DFT results

Q: What does LAK on r2SCAN geometries give for an O atom (bonded to 1 In and 3 Ga; to 1 In and 2 Ga without the defect; 3.01 Å from the defect) at an O vacancy with one H 2.1 Å away (charge -1; as H on metal; the missing O was bonded to 2 In and 1 Ga; the metals nearest to the vacant site are Ga at 1.6 Å, In at 2.0 Å, In at 2.2 Å, In at 3.7 Å and Ga at 3.7 Å) in amorphous oxide of In and Ga in the atomic ratio 1:1 (remark: such values missed their lab check; a learned potential made the glass; it may ionize in a larger cell; metals trap two of the electrons, and in HSE06 such forms are almost never as stable as charge +1)?
A: The quadrupole coupling C_Q of ¹⁷O is -2.35 MHz.

Task: estimate the HSE06 on r2SCAN geometries result for an O atom (bonded to 2 In and 1 Ga; 3.54 Å from the defect) at interstitial H (charge +1; as a hydroxyl; nearest metals Ga at 2.3 Å, Ga at 2.7 Å, In at 2.7 Å, Ga at 2.8 Å and Ga at 2.9 Å) in amorphous oxide of In and Ga in the atomic ratio 1:2 (remark: such values missed their lab check; a learned potential made the glass; includes a lasting rearrangement of the glass).
Answer: quadrupole coupling C_Q of ¹⁷O 5.83 MHz

Task: estimate the LAK on r2SCAN geometries result for an O atom (bonded to 1 In and 2 Ga; 3.14 Å from the defect) at an O vacancy (charge 0; the missing O was bonded to 1 In and 2 Ga; nearest metals Ga at 1.3 Å, Ga at 1.4 Å, In at 2.6 Å, Ga at 3.3 Å and In at 3.7 Å) in amorphous oxide of In and Ga in the atomic ratio 1:5 (remark: such values missed their lab check; a learned potential made the glass).
Answer: quadrupole coupling C_Q of ¹⁷O 3.89 MHz

Task: estimate the DFT-r2SCAN result for an O atom (bonded to 2 Ga; 3.50 Å from the defect) at an O vacancy (charge 0; the missing O was bonded to 2 Ga and 1 Zn; nearest metals Ga at 1.2 Å, Ga at 1.5 Å, Zn at 2.7 Å, Ga at 3.5 Å and Zn at 3.6 Å) in amorphous Ga-Zn oxide (Ga:Zn = 2:1) (remark: such values missed their lab check; a learned potential made the glass; includes a lasting rearrangement of the glass).
Answer: quadrupole coupling C_Q of ¹⁷O -5.09 MHz and field-gradient asymmetry η 0.85

Task: estimate the HSE06 on r2SCAN geometries result for an O atom (of a hydroxyl; neighbours Zn at 1.97 Å (which has 4 O), Zn at 2.13 Å (5 O), In at 2.41 Å (6 O); H at 0.972 Å; 0.97 Å from the defect) at interstitial H (charge -1; as a hydroxyl; nearest metals Zn at 2.5 Å, Zn at 2.5 Å, In at 2.7 Å, In at 2.9 Å and Zn at 3.0 Å) in amorphous oxide of In and Zn in the atomic ratio 1:2 (remark: such values missed their lab check; a learned potential made the glass; it may ionize in a larger cell; metals trap two of the electrons, and in HSE06 such forms are almost never as stable as charge +1; includes a lasting rearrangement of the glass).
Answer: quadrupole coupling C_Q of ¹⁷O -6.05 MHz and field-gradient asymmetry η 0.46

Q: What does LAK on r2SCAN geometries give for an O atom (bonded to 2 In and 2 Ga at 1.86 to 2.37 Å) in amorphous In-Ga-Zn oxide (In:Ga:Zn = 3:2:1) (defect-free, quenched sample 7) (remark: such values missed their lab check; a learned potential made the glass; the sign means little, as η is near 1)?
A: The quadrupole coupling C_Q of ¹⁷O is 2.76 MHz.

Q: What does LAK on r2SCAN geometries give for an O atom (bonded to 1 In, 1 Ga and 2 Zn at 1.89 to 2.17 Å) in amorphous phase of In-Ga-Zn-O with 2:1:3 cation stoichiometry (defect-free, quenched sample 6) (remark: such values missed their lab check; a learned potential made the glass)?
A: The quadrupole coupling C_Q of ¹⁷O is 1.69 MHz.

Q: What does LAK on r2SCAN geometries give for an O atom (bonded to 2 Ga and 1 Zn at 1.82 to 2.04 Å) in amorphous oxide of Ga and Zn in the atomic ratio 1:1 (defect-free, quenched sample 7) (remark: such values missed their lab check; a learned potential made the glass; the sign means little, as η is near 1)?
A: The quadrupole coupling C_Q of ¹⁷O is 5.24 MHz.

Task: estimate the HSE06 on r2SCAN geometries result for an O atom (bonded to 2 Ga and 1 Zn; 1.67 Å from the defect) at interstitial H (charge +1; as a hydroxyl; nearest metals Ga at 2.4 Å, Ga at 2.5 Å, Ga at 2.5 Å, Zn at 2.6 Å and In at 3.1 Å) in amorphous phase of In-Ga-Zn-O with 1:3:2 cation stoichiometry (remark: such values missed their lab check; a learned potential made the glass).
Answer: quadrupole coupling C_Q of ¹⁷O 3.66 MHz

Q: What does LAK on r2SCAN geometries give for an O atom (bonded to 2 In and 1 Ga; 3.43 Å from the defect) at an O vacancy (charge +2; the missing O was bonded to 3 Ga; nearest metals Ga at 2.2 Å, Ga at 2.5 Å, Ga at 2.6 Å, Ga at 2.8 Å and Ga at 3.1 Å) in amorphous In-Ga oxide (In:Ga = 2:1) (remark: such values missed their lab check; a learned potential made the glass; the structure isn't a minimum in HSE06)?
A: The quadrupole coupling C_Q of ¹⁷O is 4.41 MHz.

Task: estimate the LAK on r2SCAN geometries result for an O atom (bonded to 2 In and 2 Zn; 3.16 Å from the defect) at interstitial H (charge -1; as H on metal; nearest metals Zn at 1.7 Å, In at 1.9 Å, Zn at 2.8 Å, Zn at 3.0 Å and Zn at 3.4 Å) in amorphous In-Zn oxide (In:Zn = 2:1) (remark: such values missed their lab check; a learned potential made the glass; usually not the lowest form at this charge; includes a lasting rearrangement of the glass).
Answer: quadrupole coupling C_Q of ¹⁷O -1.89 MHz

Q: What does DFT-r2SCAN give for an O atom (bonded to 4 Zn; 3.34 Å from the defect) at an O vacancy (charge 0; the missing O was bonded to 1 In and 3 Zn; nearest metals Zn at 1.7 Å, In at 1.8 Å, Zn at 2.1 Å, Zn at 2.2 Å and Zn at 3.2 Å) in amorphous oxide of In and Zn in the atomic ratio 1:5 (remark: such values missed their lab check; a learned potential made the glass; includes a lasting rearrangement of the glass; the sign means little, as η is near 1)?
A: The quadrupole coupling C_Q of ¹⁷O is 3.22 MHz and the field-gradient asymmetry η is 0.99.

Task: estimate the DFT-r2SCAN result for an O atom (neighbours Ga at 1.81 Å (which has 4 O), Zn at 1.87 Å (4 O), Zn at 1.91 Å (4 O); 3.98 Å from the defect) at an O vacancy holding one H (charge +1; as H on metal; the missing O was bonded to 4 Zn; nearest metals Zn at 1.6 Å, Zn at 2.0 Å, Zn at 2.1 Å, Zn at 2.9 Å and Zn at 3.5 Å) in amorphous oxide of Ga and Zn in the atomic ratio 1:5 (remark: such values missed their lab check; a learned potential made the glass).
Answer: quadrupole coupling C_Q of ¹⁷O 3.91 MHz and field-gradient asymmetry η 0.29

Q: What does LAK on r2SCAN geometries give for an O atom (bonded to 3 In; to 4 In without the defect; 3.00 Å from the defect) at an O vacancy with one H 3.9 Å away (charge -1; as H on metal; the missing O was bonded to 2 In and 1 Ga; the metals nearest to the vacant site are In at 1.6 Å, In at 2.0 Å, In at 2.9 Å, In at 3.5 Å and Ga at 3.5 Å) in InGaZnO4 in a low-density amorphous state at 5.24 g/cm³ (remark: such values missed their lab check; a learned potential made the glass; metals trap two of the electrons, and in HSE06 such forms are almost never as stable as charge +1)?
A: The quadrupole coupling C_Q of ¹⁷O is 5.15 MHz.

Q: What does DFT-r2SCAN give for an O atom (bonded to 3 In; to 4 In without the defect; 3.69 Å from the defect) at an O vacancy (charge +2; the missing O was bonded to 3 In and 1 Zn; nearest metals In at 2.0 Å, Zn at 2.2 Å, In at 2.2 Å, In at 2.9 Å and Zn at 3.1 Å) in amorphous phase of In-Ga-Zn-O with 10:1:1 cation stoichiometry (remark: such values missed their lab check; a learned potential made the glass; includes a lasting rearrangement of the glass)?
A: The quadrupole coupling C_Q of ¹⁷O is 4.04 MHz and the field-gradient asymmetry η is 0.14.

Q: What does LAK on r2SCAN geometries give for an O atom (bonded to 1 In, 1 Ga and 1 Zn; 2.75 Å from the defect) at an O vacancy holding one H (charge -1; as H on metal; the missing O was bonded to 2 In, 1 Ga and 1 Zn; nearest metals Zn at 2.0 Å, In at 2.2 Å, In at 2.3 Å, Ga at 2.5 Å and Ga at 3.3 Å) in amorphous phase of In-Ga-Zn-O with 4:1:1 cation stoichiometry (remark: such values missed their lab check; a learned potential made the glass; it may ionize in a larger cell; metals trap two of the electrons, and in HSE06 such forms are almost never as stable as charge +1)?
A: The quadrupole coupling C_Q of ¹⁷O is 5.46 MHz.

Q: What does r2SCAN with semicore states give for an O atom (bonded to 1 In and 2 Ga at 1.85 to 2.08 Å) in amorphous In-Ga-Zn oxide (In:Ga:Zn = 1:2:1) (defect-free, quenched sample 5) (remark: such values missed their lab check; a learned potential made the glass)?
A: The quadrupole coupling C_Q of ¹⁷O is 6.38 MHz.

Q: What does DFT-r2SCAN give for an O atom (bonded to 2 Ga and 1 Zn; 3.00 Å from the defect) at an O vacancy holding one H (charge +1; as H on metal; the missing O was bonded to 3 Ga; nearest metals Ga at 1.8 Å, Ga at 2.1 Å, Ga at 2.9 Å, Ga at 3.1 Å and Ga at 3.7 Å) in amorphous oxide of Ga and Zn in the atomic ratio 5:1 (remark: such values missed their lab check; a learned potential made the glass; includes a lasting rearrangement of the glass)?
A: The quadrupole coupling C_Q of ¹⁷O is 5.72 MHz and the field-gradient asymmetry η is 0.51.

Task: estimate the HSE06 on r2SCAN geometries result for an O atom (bonded to 1 In, 1 Ga and 1 Zn; 2.76 Å from the defect) at an O vacancy holding two H (charge 0; as two H on metals; the missing O was bonded to 4 Zn; nearest metals Zn at 1.9 Å, Zn at 1.9 Å, Zn at 1.9 Å, Zn at 2.2 Å and Ga at 3.5 Å) in amorphous In-Ga-Zn oxide (In:Ga:Zn = 5:1:6) (remark: such values missed their lab check; a learned potential made the glass).
Answer: quadrupole coupling C_Q of ¹⁷O 4.28 MHz

Task: estimate the r2SCAN with semicore states result for an O atom (bonded to 2 In and 2 Zn at 2.04 to 2.22 Å) in amorphous oxide of In and Zn in the atomic ratio 1:1 (defect-free, quenched sample 5) (remark: such values missed their lab check; a learned potential made the glass).
Answer: quadrupole coupling C_Q of ¹⁷O 1.71 MHz

Q: What does DFT-r2SCAN give for an O atom (bonded to 3 Ga; to 1 In and 2 Ga without the defect; 2.35 Å from the defect) at interstitial H (charge -1; as H on metal; nearest metals In at 1.9 Å, Ga at 1.9 Å, Zn at 2.6 Å, Ga at 2.8 Å and Zn at 3.1 Å) in amorphous phase of In-Ga-Zn-O with 1:4:1 cation stoichiometry (remark: such values missed their lab check; a learned potential made the glass; usually not the lowest form at this charge; includes a lasting rearrangement of the glass)?
A: The quadrupole coupling C_Q of ¹⁷O is 3.78 MHz and the field-gradient asymmetry η is 0.46.

Q: What does HSE06 on r2SCAN geometries give for an O atom (neighbours Zn at 1.96 Å (which has 4 O), In at 2.11 Å (5 O), In at 2.23 Å (6 O), In at 2.46 Å (5 O); 2.14 Å from the defect) at an O vacancy (charge +2; the missing O was bonded to 2 In and 1 Ga; nearest metals In at 1.7 Å, Ga at 2.1 Å, In at 2.5 Å, Ga at 2.8 Å and Zn at 3.0 Å) in amorphous phase of In-Ga-Zn-O with 2:3:1 cation stoichiometry (remark: such values missed their lab check; a learned potential made the glass; includes a lasting rearrangement of the glass; the sign means little, as η is near 1)?
A: The quadrupole coupling C_Q of ¹⁷O is -1.59 MHz and the field-gradient asymmetry η is 0.73.

Q: What does r2SCAN with semicore states give for an O atom (bonded to 3 Ga at 1.82 to 1.95 Å) in non-crystalline Ga2O3 (defect-free, quenched sample 5) (remark: such values missed their lab check; a learned potential made the glass)?
A: The quadrupole coupling C_Q of ¹⁷O is 6.56 MHz.

Task: estimate the LAK on r2SCAN geometries result for an O atom (bonded to 2 In and 1 Zn at 1.96 to 2.07 Å) in amorphous phase of In-Ga-Zn-O with 1:1:2 cation stoichiometry (defect-free, quenched sample 8) (remark: such values missed their lab check; a learned potential made the glass).
Answer: quadrupole coupling C_Q of ¹⁷O 3.56 MHz